Task: estimate the r2SCAN+U+rVV10 shifted to the HSE06 gap result for MnO2 [R-3m].
Answer: refractive index at 589 nm (E ⊥ c) 2.80 and nc(589 nm) 2.22
Measurements on MnO2 (phase not stated) find a refractive index of 2.4. Measurements on MnO2 (pyrolusite, P42/mnm) find a refractive index of 2.4 (at 589 nm).

Task: estimate the r2SCAN+U result for Fr2TlMo3F12 [R-3m].
Answer: absolute difference between majority- and minority-spin VBM energies 0.31 eV and opposite-spin conduction band edge above the CBM 0.13 eV

Task: estimate the r2SCAN+rVV10 result for Rb3Nd2AcS6 [C2/m].
Answer: electron band mass 0.58 m0

Q: What does r2SCAN+rVV10 give for OsClF3 [P-1]?
A: The electron effective mass at 9° from the a axis is 1.7 m0 and the electron effective mass at 19° from [111] is 7.2 m0.

Q: What does r2SCAN give for Ti6PdC4 [Cmcm]?
A: The mean atomic volume is 12.0 Å³ per atom.

Q: What does r2SCAN+rVV10 shifted to the HSE06 gap give for K2SiS3 (potassium metathiosilicate) [C2/m]?
A: The index of refraction for b-polarized light (589 nm) is 1.90, the refractive index along a* (λ = 589 nm) is 1.99 and the nc(589 nm) is 2.00.

Task: estimate the r2SCAN result for Sc3Se2 [Pnma].
Answer: modulus of rigidity 58.8 GPa, E-modulus 145 GPa, Poisson's ratio ν 0.23, volumetric mass density 4.87 g/cm^3, bulk modulus 89.0 GPa and elastic anisotropy index Aᵁ 0.15

Q: What does r2SCAN give for Co2Ni3Pt2 [C2/m]?
A: The Co-site Vzz is 3.12 ×10²¹ V/m², the η of the EFG at Co is 0.77, the absolute value of the nuclear quadrupole coupling constant of cobalt is 31.6 MHz and the highest pure quadrupole resonance frequency of cobalt is 6.35 MHz.

Task: estimate the r2SCAN result for TiPdSi [Pnma].
Answer: σ_abs/V for a small spherical nanoparticle in water at λ = 400–700 nm 15 μm²/μm³ and σ_abs/V for a small spherical nanoparticle in water at λ = 700–1350 nm 3.6 μm²/μm³

Q: What does r2SCAN give for Sc2NiPdGa4 [Amm2]?
A: The bare conduction-electron plasma energy Ep is 4.10 eV, the minimum unscreened plasma energy over polarizations is 3.43 eV, the position of the lowest plasmon resonance is 14.39 eV, the localized surface plasmon resonance quality factor −ε1/ε2 at 633 nm is 0.05, the solar absorptance αs (opaque) is 44 % and the visible light transmittance of a 10 nm film is 25 %.

Task: estimate the r2SCAN+rVV10 result for Cs2NaGdSb2 [Ibam].
Answer: electron band mass 2.10 m0

Task: estimate the r2SCAN+rVV10 result for TcC4H6S4 [C2/m].
Answer: C46 0.1 GPa

Task: estimate the HSE06 result for libethenite-type cobalt hydroxyphosphate.
Answer: calculated Eg 4.34 eV

Q: What does r2SCAN give for NaBaYBr6 [P-31c]?
A: The r2SCAN gap without SOC is 4.85 eV.

Q: What does r2SCAN+rVV10 give for Y6Bi2SbTe3 [C2/m]?
A: The Bi-site Vzz is 3.22 ×10²¹ V/m², the η of the EFG at Bi is 0.28, the absolute value of the nuclear quadrupole coupling constant of bismuth is 32.9 MHz, the highest pure quadrupole resonance frequency of bismuth is 5.44 MHz, the Sb-site Vzz is 1.56 ×10²¹ V/m² and the η of the EFG at Sb is 0.18.

Q: What does r2SCAN+rVV10 give for C2Cl6 [Pnma]?
A: The m*_DOS (electrons) is 4.0 m0, the conduction band effective density of states Nc at 300 K is 2e+20 cm^-3, the energy separation between the two lowest conduction bands is 0.00 eV, the hole effective mass mp* is 3.1 m0, the hole DOS effective mass is 4.4 m0 and the valence-band effective DOS at 300 K is 2.3e+20 cm^-3.